r2SCAN gives N1 Ti4 (101) (space group C2/m, No. 12) a γ_surf of 2.13 J/m^2. r²SCAN+DMFT at 600 K predicts that Cr1 Se3 Tb1 (space group Pnma, No. 62) (double counting: following, kelvin: 600) (remark: 4f levels left out) has a DMFT magnetic-ion character of the band-edge states (lesser of the two edge values, 0 if there is no gap or a broad band defines it) of 25 %. AFQMC on the volume (with the RPA's size correction) gives Cd1 Li1 O2 Rb1 (space group C2/m, No. 12) a V_AFQMC of 15.51 Å³/atom, a relative AFQMC correction to the equilibrium volume of -1.1 % and a bulk modulus from auxiliary-field quantum Monte Carlo of 52.8 GPa. r2SCAN gives Ca1 Fe1 Li1 N2 (010) (space group C2/m, No. 12) a γ_surf of 0.73 J/m^2.